First-principles data

hybrid DFT (HSE06) predicts that a C-vacancy complex in elemental silicon (Si) (charge -1, spin 1/2, about Cs symmetry, nucleus: Si with 4 Si at 2.36 Å, 5.91 Å from the atom with the most spin, mean of 2 alike) has a spin density integrated over the atom's Voronoi cell of 0.016 electrons, a Ns↑ − Ns↓ in the atom's PAW sphere of 0.001 electrons and a Np↑ − Np↓ in the atom's PAW sphere of 0.006 electrons.